Simulation summary

## bare TiN(100), RuO4 adsorbed on a full inhibitor layer of 2,2,6,6-tetramethyl-3,5-heptanedione (enol) (bound by Hthd → C11H19O2* + ½ H2; 1.7 per nm²), 1.78 nm² cell, gas at 10 Pa
transition-state theory on rev-vdW-DF2//r²SCAN+rVV10 results
remark: not checked against measurements; its electronic state is in doubt; with estimated vibrations
base-10 logarithm of the equilibrium fractional coverage of the intact adsorbate at 250 °C, without reactions: 0.0

## bare Cu(111), SiH3(NSi2H6) adsorbed on a full inhibitor layer of aniline (bound by aniline → C6H6N* + ½ H2; 5.4 per nm²), 1.48 nm² cell, gas at 10 Pa
transition-state theory on optB88-vdW//r²SCAN+rVV10 results
remark: not checked against measurements; with estimated vibrations
base-10 logarithm of the equilibrium fractional coverage of the intact adsorbate at 250 °C, without reactions: -8.0

## OH-terminated amorphous SiO₂ (4.1 OH nm⁻²), RuO4 adsorbed on a full inhibitor layer of (dimethylamino)dimethyl(octyl)silane (bound by SiMe2(nOct)(NMe2) + H* → SiC10H23* + C2H7N; 2.8 per nm²), less one molecule per cell,, 1.45 nm² cell, gas at 10 Pa
transition-state theory on r²SCAN+rVV10 results
remark: not checked against measurements; a better pose may have been missed; one patch of a glass that a learned potential made; the reference layer relaxed to a lower form; the slab has a lower form; with estimated vibrations
base-10 logarithm of the equilibrium fractional coverage of the intact adsorbate at 250 °C, without reactions: -7.9

## OH-terminated amorphous HfO₂ (6.7 OH nm⁻²), HfCl4 adsorbed on a full inhibitor layer of isopropanol (bound by iPrOH + OH* → C3H7O* + H2O; 5.0 per nm²), 1.19 nm² cell, gas at 10 Pa
transition-state theory on ωB97M-V//r²SCAN+rVV10 results
remark: not checked against measurements; one patch of a glass that a learned potential made; with estimated vibrations
base-10 logarithm of the equilibrium fractional coverage of the intact adsorbate at 250 °C, without reactions: -8.4